Computed values

Calculations on YSbBr6 (R-3) with r2SCAN+rVV10 yield a quadrupole coupling of ¹²¹Sb of 0.16 mm/s.
Calculations on olivine-type Mg2SnSe4 with r²SCAN yield a volume of 25.4 Å³ per atom.
With r2SCAN+rVV10, we obtain for CsHgSbSe3 (Cmc21) a density of 6.04 g/cm³ and a cohesive energy of 2.70 eV/atom.
Calculations on TlPb3S4 (Pm-3m) with r²SCAN yield an energy of formation of -0.56 eV per atom.